First-principles data

r2SCAN+rVV10 predicts that the reaction As(CH3)3(g) → As(CH3)2* + CH3* (dissociative adsorption; As(CH3)2 goes to the P atom and CH3 to the In atom) at two bonded surface atoms (bare In and bare P) on bare InP(110) (calculated in a cell of 1.47 square nanometers) has a length of the newly formed As–P bond in the product of 2.34 Å and a length of the newly formed C–In bond in the product of 2.17 Å. r2SCAN+rVV10 predicts that the reaction As(CH3)3(g) → As(CH3)2* + CH3* (dissociative adsorption; As(CH3)2 goes to the P atom and CH3 to the Ga atom) at two bonded surface atoms (bare Ga and bare P) on clean GaP(110) (1.25 nm² cell) has a length of the newly formed As–P bond in the product of 2.35 Å and a length of the newly formed C–Ga bond in the product of 1.97 Å.